DFT results

| crystal | symmetry | system | method | remark | result |
|---|---|---|---|---|---|
| NaEu(C$_{2}$O$_{4}$)(SO$_{3}$)·3H$_{2}$O(001) slab | P$\bar{1}$, #2 | C-terminated, with OH beneath | r2SCAN+rVV10 | - | surface energy γ 0.32 J m⁻² |
| wurtzite-derived MgGeN$_{2}$ | - | Mg-site Tb, growth conditions giving the lowest defect formation energy | r2SCAN with HSE06 band edges | - | formation energy at the VBM for charge state +1 -0.82 eV; formation energy at the VBM for charge state 0 3.27 eV; formation energy at the VBM for charge state -1 8.11 eV |
| YAP (YAlO$_{3}$) | - | O vacancy (Va$_\text{O}$) diffusion, ion charge: -2, path: the easiest that leads in all three directions | r2SCAN on a learned potential's paths | - | 3D migration barrier 0.67 eV |
| zircon (ZrSiO$_{4}$) | - | vacant Si site complexed with H at an interstitial site | DFT-HSE06 | the host may rearrange around v_Si–H_i(+1); shallow levels aren't counted | upper limit of the stable charge-state range 1 e |
| cubic BAs | - | B interstitial | r2SCAN with HSE06 band edges | further charges may be stable | no. of unpaired e⁻ (charge +1) 0.00; no. of unpaired e⁻ (charge 0) 1; no. of unpaired e⁻ (charge -1) 0.00 |
| chalcopyrite AgInS$_{2}$(110) slab | I$\bar{4}$2d, #122 | AgInS$_{2}$-terminated, with AgInS$_{2}$ beneath | DFT-r2SCAN | - | surface energy γ 0.45 J m⁻² |
| K$_{3}$Ag$_{2}$F$_{7}$ (potassium silver fluoride) | Ccce, #68 | (110) face, F-terminated, with F, K and F beneath | DFT-r2SCAN | - | mean tensile surface stress (τ$_{11}$ + τ$_{22}$)/2 0.4 N/m |
| MgSeO$_{3}$ | Pnma, #62 | single O ↔ Se site swap, charge: 0 | DFT-r2SCAN | ends as another defect, in which an exchanged atom lies far from the site that it was given | ΔE for site exchange of a nearby atom pair 4.86 eV |
| In2F3 | C2/m | (100) surface, ending in In over F | DFT-r2SCAN | - | mean tensile surface stress (τ$_{11}$ + τ$_{22}$)/2 0.2 N/m |
| YAlTeO6 | P-31c | Mg on Al's site | r2SCAN with HSE06 band edges | further charges may be stable | zero-phonon line for electron capture in charge state 0 4.25 eV; relaxation energy for electron capture in charge state 0 1.31 eV; average phonon energy for electron capture in charge state 0 56 meV; S (Huang–Rhys, lower bound) for e⁻ capture at q = 0 23.3; classical nonradiative multiphonon (NMP) barrier for electron capture in charge state 0 1.65 eV; vertical emission energy for radiative electron capture by the 0 state 2.94 eV |
| Cd2P6O17 | P21/c | F on O's site, site 4e at 0.27 0.01 0.34, in the growth that favours it most | r2SCAN with HSE06 band edges | By its imaginary polar vibration the perfect crystal would distort at 0 K, and these numbers are for the undistorted form | formation energy at the VBM for charge state +1 -2.46 eV; formation energy at the VBM for charge state -1 5.89 eV |
| alpha-quartz SiO2 | P3221 | N on O's site next to interstitial Cu | PBE0 | - | (+2/+1) double donor level above the valence band 1.08 eV; (+1/0) donor level above the valence band 3.29 eV |